{"formula": "LiW2O4", "sg": "Fd-3m", "case": "at 6 GPa", "xc": "DFT (PBEsol)", "average volume per atom [Å^3/atom]": 10}
{"formula": "CaMg5SnGeO2", "sg": "Amm2", "xc": "DFT-LDA", "average volume per atom [Å^3/atom]": 16}